| crystal | case | theory | remark | stable charge with the Fermi level at the VBM of monoclinic HfO2 [e] | stable charge with the Fermi level at the CBM of monoclinic HfO2 [e] |
|---|---|---|---|---|---|
| oxygen-vacancy–nitrogen complex near the interface of m-HfO2(001) grown on a-SiO2 | 1.5 Å into the monoclinic HfO2 from interface 1 | DFT-r2SCAN | one site in one model; shallow levels aren't counted; the defect moves or rebonds away from this site; includes a wider rearrangement of the stack | 3 | -1 |